Computed values

r²SCAN+rVV10 run on 2×1-reconstructed Si(100) surface with each dimer atom capped by a single hydrogen atom, reaction Si-H* + B(OiPr)3 → Si-B(OiPr)2* + iPrOH (ligand exchange on a hydrogen-ended surface), 1.18 nm² cell finished: saddle-point distance R(H···O) of the bond formed in the reaction = 1.01 Å, saddle-point distance R(B···Si) of the bond formed in the reaction = 2.85 Å, saddle-point distance R(Si···H) of the bond broken in the reaction = 2.27 Å, saddle-point distance R(B···O) of the bond broken in the reaction = 1.53 Å
r²SCAN+rVV10 run on hydroxylated HfO2 (monoclinic) (-111), 2.3 terminal + 2.3 bridging OH/nm^2, reaction O-Hf(OtBu)3* + H2O → O-Hf(OH)(OtBu)2* + tBuOH (co-reactant's ligand exchange; following O-H* + Hf(OtBu)4 → O-Hf(OtBu)3* + tBuOH; the grafted Hf is bonded to two O of the surface), 1.31 nm² cell (remark: the saddle may be that of another motion) finished: TS distance between the H and O atoms that become bonded = 0.98 Å, TS distance between the Hf and O atoms that become bonded = 2.07 Å, transition-state interatomic distance of the O–H bond broken in the reaction = 1.71 Å, TS bond length of the shorter of the two Hf–O bonds that are cleaved = 2.39 Å, TS bond length of the longer of the two Hf–O bonds that are cleaved = 3.32 Å, minimum possible magnitude of the imaginary frequency at the saddle point = 35 cm⁻¹
r²SCAN+rVV10 run on SiO2(101) surface (α-cristobalite) bearing 4.9 OH/nm² as single silanols, reaction O-Cu(acac)* + H2 → O-CuH* + Hacac (co-reactant's ligand exchange; following O-H* + Cu(acac)2 → O-Cu(acac)* + Hacac; the grafted Cu is bonded to one O of the surface), 1.63 nm² cell finished: TS distance between the H and O atoms that become bonded = 1.47 Å, TS distance between the Cu and H atoms that become bonded = 1.65 Å, TS bond length of the H–H bond that is cleaved = 0.88 Å, TS bond length of the shorter of the two Cu–O bonds that are cleaved = 1.91 Å, TS bond length of the longer of the two Cu–O bonds that are cleaved = 2.77 Å, minimum possible magnitude of the imaginary frequency at the saddle point = 462 cm⁻¹